With DFT-PBEsol, we obtain for a (100)-oriented ReGa3 surface (P42/mnm, No. 136) (slab thickness = 9.7 Å) a work function Φ of 4.38 eV.

With WC, we obtain for the V_Ga^0 defect (site 2 of 2) in Ga2Al2BAs5 (R3m, No. 160) (relative to the pure elements, supercell of 40 atoms) (remark: doubtful: it includes the strain energy of another functional's geometry) an E_form of 2.66 eV.

Calculations on a (11-20)-oriented MgPbS2 surface (R-3m, No. 166) (slab thickness = 3.9 Å) with DFT (LDA) yield an ionization potential (IP) of 5.54 eV.

Calculations on the (10-10) surface of Mg2IrAl3 (P63/mmc) (4.5 Å film) with DFT-HSE06 (remark: doubtful: it includes the strain energy of another functional's geometry) yield an E_surf of 1.09 J/m2.